compound	symmetry	method	remark	result
Al₂BiSb	I-42d	r2SCAN+rVV10	-	mass density 5.24 g/cm^3; E_hull (compound itself excluded from the hull) 14 meV per atom; cohesive energy (E_coh) 3.31 eV per atom
BaSn2P2	R-3m	HSE06	-	atomic volume 28 Å^3/atom
SrCeO3	Pnma	the Bethe-Salpeter equation for an X-ray absorption spectrum (on r2SCAN's bands)	at one of O's 2 sites	O K-edge XANES first-peak cross section (BSE) 1.52 Mb
CdZnTeSe	R3m	strained cells' levels (r2SCAN, without spin-orbit coupling)	-	hole deformation potential Ξh 2.3 eV